First-principles data

According to DD-PBE0 on HSE06 geometries, the point defect Cd_Sn in tetragonal rutile SnO₂ (charge 0, spin 1, about D2h symmetry, nucleus: Sn with 6 O at 2.05 to 2.07 Å, 2.05 Å from the atom with the most spin, mean of 8 alike) (remark: the isotropic part lacks core polarization) has an a_iso(¹¹⁹Sn) of 83.3 MHz and an anisotropic ¹¹⁹Sn hyperfine coupling constant b (A∥ = a + 2b) of -1.39 MHz.